{"formula": "cubic Y2O3", "sg": "Ia-3", "case": "Ge on Y's site next to Ge on Y's site, charge +1, spin 1/2, on the Y site with 6 O at a mean 2.28 Å and the Y site with 6 O at a mean 2.28 Å, about C1 symmetry, nucleus: O with 1 Ge at 1.89 Å and 3 Y at 2.37 to 2.47 Å, 1.89 Å from the atom with the most spin", "xc": "r²SCAN on HSE06 geometries", "remark": "this charge is never the stable one; in a test radical the isotropic part was over 25% off the all-electron value", "isotropic ¹⁷O HFCC [MHz]": -65.5, "anisotropic part b of the ¹⁷O hyperfine interaction (A∥ = a_iso + 2b) [MHz]": -16.6}
{"formula": "beta-Ga2O3", "case": "complex of a substitutional Cl impurity at the O site and a substitutional Fe impurity at the Ga site, lowest-energy configuration for each charge state", "xc": "HSE06", "remark": "the supercell may bias an open shell's anisotropy; not checked against measurements", "lowest principal elastic dipole moment at charge +1 and EF = Ev (positive sign: defect expands the lattice) [eV]": 10.3, "P2 (principal elastic dipole components ordered P1 ≤ P2 ≤ P3, positive = expansive), q = +1, EF = E_VBM [eV]": 12.6, "P1 in the +1 charge state for EF = Ev (elastic dipole principal values ordered P1 ≥ P2 ≥ P3, positive for dilatation of the crystal) [eV]": 16.7}
{"formula": "hydroxylated α-Al2O3(0001) surface with 15.3 bridging OH groups per nm²", "case": "Cl atom (in Cl5Mo; bonded to Mo; accepting an H bond from O; one of 5 alike) of reacted MoCl5 (turned into Cl5HMoO (with OH from the slab, with no bond to the surface)), adsorbed at a surface density of 0.73 × 10¹⁴ per cm²", "xc": "r²SCAN ΔSCF on r²SCAN+rVV10 geometries", "remark": "not checked against measurements; other products may be lower", "Cl 2p3/2 XPS chemical shift referenced to the Cl atom bonded to H in the free HCl molecule [eV]": -4.83, "initial-state term of ΔEB(Cl 2p3/2) relative to Cl attached to H in HCl gas [eV]": -2.00, "final-state contribution to the Cl 2p3/2 core-level shift relative to Cl bonded to H in gas-phase HCl [eV]": -2.83}
{"formula": "isolated Ag adatom on θ-TaN (0001) whose next N sites are all taken by NH", "xc": "rev-vdW-DF2", "remark": "the same calculation in r2SCAN+rVV10 missed its lab check on metal adatoms; an idealized termination", "energy change on adsorbing an isolated atom on the surface (negative if bound) [eV]": -0.529}
{"formula": "Ru(0001) with 0.25 ML of O in hcp hollows, (2×2)", "case": "gain peak (mostly the C-C stretch of CH bonded to two C and Pt; the 2nd highest in wavenumber of 3 such) in the infrared difference spectrum (after less before, reacting groups only, field normal to the surface, 20 cm-1 line width) of the step Pt(MeCp)Me3 → Pt(MeCp)Me2* + Me*, simulation cell of 1.0 nm²", "xc": "r²SCAN+rVV10", "remark": "not checked against measurements; the product may have lower forms", "gain in integrated IR intensity per cell, taken as that of one line of matching height [km/mol]": 1.6}
{"formula": "AlN(0001) with a 75:25 NH2/NH3 termination of the top Al atoms", "case": "one impact of a neutral 50 eV Ar atom, incident along the normal, on a line that passes 0.88 Å from H 0.5 Å above the top and 0.77 Å from H 0.3 Å above the top, slab at 0 K, at the moment of the greatest force on the projectile", "xc": "r²SCAN", "remark": "not checked against measurements; one trajectory, not a mean", "PE vs. resting slab + distant projectile [eV]": 13.66}
{"formula": "N_O defect near the interface between amorphous HfO2 and the amorphous SiO2 beneath it", "case": "at a depth of 1.3 Å in amorphous HfO2 from interface 1, 3-fold coordinated by Hf", "xc": "HSE06", "remark": "one site in one model; a metastable level; a nearby site is lower; a lower state of another sort isn't counted; includes a wider rearrangement of the stack; not converged with the cell's size; an unsure charge correction; this method missed its lab check", "E(+4/+3) − EV, with EV of amorphous SiO2 [eV]": 2.52, "energy from the +4/+3 transition level up to the amorphous SiO2 CBM [eV]": 4.95}
{"formula": "hexagonal NbSi2", "sg": "P6222, no. 180", "case": "P hopping between interstitial positions, the diffusing phosphorus pushes a host silicon atom off its site and takes its place along the way", "xc": "PBEsol on rescaled r²SCAN geometries", "remark": "not checked against measurements", "migration barrier for 3D diffusion without ZPE correction [eV]": 0.74, "Em for 3D diffusion (incl. r2SCAN ZPE) [eV]": 0.72}